First-principles data

When the etch step H2O2(g) → H2O (near the surface, with no covalent bond to it) + O (on the site's neighbour Si and a further Ge), with the surface's Si-Ge parted (the first reaction of H2O2 near the Si-Si back bond of (*Ge)(*GeH)(*Si)SiH) on Si0.5Ge0.5(100)-(2×1):H (one H per dimer atom) (at a site with one Si that starts bonded to Si at 2.36, Si at 2.36, Si at 2.39 and Ge at 2.41 Å, 1.22 nm² cell) is calculated with rev-vdW-DF2//r²SCAN+rVV10 (remark: not checked against measurements; one random arrangement of the alloy), the E_ads = E(surface + reactant) − E(surface) − E(reactant) is -0.28 eV and the reaction energy ΔE_r (product relative to isolated reactants) is -3.94 eV.
We ran transition-state theory on rev-vdW-DF2//r²SCAN+rVV10 on HfCl4 adsorbed on a full inhibitor layer of butylphosphonic acid (bound by BuPO3H2 → PC4H10O3* + ½ H2; 5.9 per nm²), less one molecule per cell, on clean Mo(110) (1.54 nm² supercell, gas pressure 10 Pa) (remark: not checked against measurements; the reference layer relaxed to a lower form; with estimated vibrations) and found that its log10 of the equilibrium site occupancy (fraction of sites) by the intact molecule at 250 °C, neglecting reactions is -10.2.